DFT results

Formula & Symmetry & System & Theory & Remark & Result & measured \\
\hline
lead cadmium tin selenide (Pb2Cd2SnSe5) & R-3m, No. 166 & - & PET-OMAD-S (machine-learned potential) & without LO-TO splitting & highest phonon wavenumber at q = 0 (without LO–TO splitting) 159 1/cm & - \\
Cd3Zn4SSe6 & Cm, No. 8 & Sb_Zn defect (site 3 of 4), 1 of 12 replaced & r2SCAN meta-GGA & - & a 13.72 Å; b lattice parameter 4.134 Å; cell parameter along the c axis 12.50 Å; mean dopant–neighbour distance over the 4 closest atoms 2.886 Å; ΔV/V (per-atom volumes) 2.167 % & - \\
intermetallic YHf4Co5 & P4/mmm, No. 123 & - & HSE12s & - & calculated bandgap energy 0.00 eV & - \\
potassium lanthanum rhenium nitride (K2LaReN4) & I-4, No. 82 & - & PET-OMat-S (machine-learned potential) & doubtful: it relaxed to a cell whose proportions differ from the given one's by over 8% & elastic tensor component C44 18.56 GPa; isotropic Poisson ratio (VRH) 0.350; longitudinal sound speed in the polycrystalline material 3.635 km s⁻¹; transverse elastic wave velocity in the polycrystal 1.746 km s⁻¹; Debye temperature from elastic constants 211.2 K & - \\
NiAl2 & C2/m & - & DFT (PBEsol) & - & volume per atom 13.3 Å³ per atom & - \\
zinc telluride (ZnTe) & P6422, No. 181 & - & r2SCAN+SOC & - & calculated maximum gap around the Fermi energy 0.853 eV; calculated E_gap (HOMO-LUMO) 0.853 eV & ZnTe (F-43m): band gap = 2.3 eV (300 K) \\
CuGaW2O8 & C2/c & N substituting for O (next to 1 Cu and 2 W), 1 in 32 & r2SCAN meta-GGA & - & calculated maximum gap around the Fermi energy 0.946 eV; calculated E_gap (HOMO-LUMO) 0.000 eV & - \\
LaSF & P-6m2, No. 187 & Se_F defect, 1 of 18 replaced & WC & - & M_tot per cell 1 μ_B; largest on-site spin moment 0.335 μ_B & - \\
Cd2Hg3Se2Te3 & Cm, No. 8 & - & PET-OMat-S (machine-learned potential) & - & volume per atom 34.2 Å³ per atom & - \\
Y3PTe2 (10-10) & P-3m1, No. 164 & 7.1-Å-thick slab & DFT (PBEsol) & - & surface formation energy 1.18 J/m^2 & - \\
intermetallic NbV6Mo2 (100) & C2/m, No. 12 & 9.1-Å-thick slab & HISS & doubtful: it includes the strain energy of another functional's geometry & surface formation energy 2.89 J/m^2 & - \\
BaVAsO6 & P312, No. 149 & Va_O⁰ defect, 27 atoms per supercell, pure elements as reference & DFT (PBEsol) & - & defect formation energy 2.52 eV & - \\
InGa5Se5S & Cm & sheet, 2 layers & HISS & - & calculated bandgap energy 2.75 eV & - \\
Si2N2O & Cmc21 & Se substituting for O, 1 in 12 & r2SCAN+D3(BJ)-ATM & - & energy of substitution 4.87 eV & - \\
thallium cobalt chloride (TlCoCl3) & P63/mmc, No. 194 & - & WC & - & net magnetic moment μ 0.60 μB per atom & - \\
MgMoF6 & C2/m & sheet, 1 layer & HLE16 & - & largest on-site spin moment 1.969 μ_B & - \\